Computed values

According to r2SCAN, SnSi4C5 (No. 119) has a computed widest gap in the density of states around EF of 1.440 eV and a computed ε(lowest unoccupied) − ε(highest occupied) of 1.440 eV. At the PBEsol level, FeCo2 (No. 164) shows an electronic density of states near the Fermi level (within about 0.2 eV) of 0.989 states/eV per atom, an average Fermi velocity of 3.109 10⁵ m/s, a near-EF spin polarization of -66.93 % and a maximum local spin moment of 2.537 μB. At the HSE06@PBE level, the (11-20) surface of Cd3S2Se (P3m1) (6.4 Å film) shows an ionization energy of 6.45 eV. At the optB88-vdW level, an atomically thin sheet of BiSbTe3 (No. 10) (2L) shows a direction-averaged hole mass mh (harmonic mean) of 0.203 m0. At the MACE-MPA-0 (machine-learned potential) level, a neutral zinc-on-copper antisite (ZnCu) in Ca3ZnCu2O6 (No. 10) (relative to the pure elements, supercell of 24 atoms) shows a formation enthalpy of -0.84 eV. At the HSE06@PBE level, an atomically thin sheet of InGaSSe (No. 156) (3L) shows a computed lowest direct band-gap energy E_dir of 1.637 eV. According to HSE06@PBE, InAlPAs (11-20) (No. 160) (slab thickness = 4.1 Å) has a computed VBM–CBM gap of 2.53 eV. At the PBE level, a germanium-for-nitrogen substitution (GeN) in In4NPAs2 (No. 1) (1/4 substitution) (remark: doubtful: the average over energy may be far from the value at the Fermi level itself, and can even change the other way) shows an electronic density of states near the Fermi level (within about 0.4 eV) of 0.162 states/eV per atom.